r2SCAN+rVV10 run on titanium(0001) deposited on FeB-type titanium monosilicide (210) finished: spacing = 1.90 Å
r2SCAN+rVV10 run on F-43m BAs(110) on Fdd2 Sr3P4(100) finished: shortest distance across = 1.90 Å, interface dipole = 0.95 eV
r2SCAN+rVV10 run on copper(111) deposited on rock salt-type potassium chloride (110) (remark: this method failed a lab check: a work of adhesion's change between two substrates) finished: work of separation = 0.46 J/m², work of adhesion (at most twice the metal's surface energy) = 0.46 J/m², contact angle = 139 degrees
r²SCAN run on amorphous hafnium oxide–crystalline CuRh interface, with 4.5 O/nm² at the interface (remark: a learned potential made the glass) finished: work function of the parted electrode = 5.962 eV, unrelaxed work of separation = 2.581 J/m²